Computed values

orthorhombic lithium metasilicate (space group Cmc21, no. 36), +3.6% axial strain along [010] at fixed cross-section / HSE06@PBE / computed minimum direct band gap 7.201 eV